Computed values

HSE06 gives Fe incorporated on the Cd sublattice in chalcopyrite CdSnAs2 (sublattice concentration 1/8) a substitution energy E_sub of 0.33 eV.

AM05 predicts that CaPbMo2O8 (I-4) (remark: doubtful: it includes the strain energy of another functional's geometry) has an enthalpy of mixing ΔH_mix from the I41/a end members CaMoO4 and PbMoO4 of 8.908 meV/atom.

r²SCAN gives VPt2Ni (F222) a cell volume per atom of 13.5 Å^3/atom.

PBEsol predicts that VPd6Cu5 (Cmmm) (remark: without LO-TO splitting) has a maximum zone-center phonon frequency (no LO-TO splitting) of 245 1/cm.

r²SCAN gives Ga6AsP4Sb (P1) a reciprocal of the direction-averaged inverse hole effective mass of 0.197 m₀ and an enthalpy of mixing ΔH_mix from the Cm end members Ga6P5Sb and Ga6As5Sb of -0.349 meV/atom.

PBEsol predicts that the neutral Sr vacancy in Sr3MgY3S8 (R-3m) (30-atom supercell, elemental reference states) has an E_f of 2.79 eV.

PBEsol gives LaPdP (P63/mmc) a density of states within about 0.2 eV of the Fermi energy of 0.350 states/eV per atom.

PBEsol gives Y4AlGa3O12 (P-1) (remark: doubtful) a reciprocal of the direction-averaged inverse hole effective mass of 1.145 m₀.